formula & symmetry & case & method & remark & result \\
\hline
EuB6 & Pm-3m & (110) surface, 5.8 Å film & r2SCAN+rVV10 & - & magnetic moment per atom 0.98 μB per atom \\
KYS2 & R-3m & (11-20) surface, 10.1 Å film & LDA & doubtful: it includes the strain energy of another functional's geometry & surface energy σ 0.85 J/m2 \\